First-principles data

| Compound | System | Theory | Remark | Result |
|---|---|---|---|---|
| amorphous oxide of In and Zn in the atomic ratio 1:5 | Zn atom (bonded to 4 O; 3.56 Å from the defect) at an O vacancy (charge +2; the missing O was bonded to 4 Zn; nearest metals Zn at 1.9 Å, Zn at 2.3 Å, Zn at 2.3 Å, Zn at 2.6 Å and Zn at 3.1 Å) | HSE06 on r2SCAN geometries | such values missed their lab check; a learned potential made the glass | ⁶⁷Zn quadrupolar coupling constant C_Q -17.6 MHz |
| interstitial F in amorphous In-Ga-Zn-O with an In:Ga:Zn atomic ratio of 3:2:1 | EF − E_CBM = 0, Δμ = 0 with respect to ½F2 | r2SCAN | a learned potential made the glass; not checked against measurements | site-to-site standard deviation of the formation energy in charge state -1 0.25 eV |
| 4H-SiC | V_Si–F_C center, hk pair with h on the C sublattice and k on the Si sublattice, net magnetic moment 1 μB when the charge is 0 and 0 μB when it is -1 | r2SCAN | - | mass-weighted displacement ΔQ between charge states 0 and -1 0.66 amu^½ Å; largest atomic displacement between the 0 and -1 charge states 0.06 angstrom |
| an extra N atom in amorphous Ti37Al27C36 | in one cell, at the highest saddle of the easiest endless path, with nearby atoms Al 1.84, Ti 2.01, Al 2.08, Ti 2.47 Å away, without zero-point energy | r2SCAN | not checked against measurements; the glass itself settled at a site, which makes this unsure; for H in metallic glasses such barriers are mostly above the measured ones; a learned potential made the glass | energy barrier to diffusion E_diff 1.99 eV |
| bare W(110) | reaction Ru(EtCp)2 → C14H17Ru* + H* (by C-H scission; Ru(EtCp)2 = bis(ethylcyclopentadienyl)ruthenium) at a full inhibitor layer of butylphosphonic acid (bound by BuPO3H2 → PC4H10O3* + ½ H2; 5.4 per nm²), less one molecule per cell,, 1.48 nm² cell | optB88-vdW//r2SCAN+rVV10 | not checked against measurements; the reference layer relaxed to a lower form | energy change of reaction from isolated reactants to adsorbed products 0.95 eV |
| an O vacancy near the interface of SiO2 on Si0.5Ge0.5(001) strained to Si | 2.7 Å into the amorphous SiO2 from interface 1, at a site bonded to 2 Si | HSE06 | one site in one model | net spin moment, q = +2 0.00 Bohr magnetons; d_min(Si–Si) across the vacancy, q = +2 5.03 angstrom |
| adsorbate-free Si(100) with buckled Si-Si dimers in a p(2×2) arrangement | O atom (in C6H15O3Si; bonded to C and Si; one of 2 alike) of reacted Si(OEt)4 (split into C6H15O3Si (on Si) and C2H5O (on Si)), areal coverage of 0.85 per square nanometer | PBEsol ΔSCF on r2SCAN+rVV10 geometries | its lab check passed, but had no case like this; other products may be lower | O 1s binding energy (referenced to the vacuum level of the adsorbate-free surface, calibrated to one measured line) 537.82 eV |
| polar orthorhombic (Pca21) Hf0.5Zr0.5O2 with Mg on 3.12% of the cation sites and compensating vacancies on 1.56% of the O sites | (111) film at -1% biaxial strain, one quasi-random Zr16Hf15MgO63 cell, uniform polarization reversal through the tetragonal structure | HSE06 on r2SCAN+rVV10 geometries | - | theoretical E_gap (at the transition state) 5.57 eV |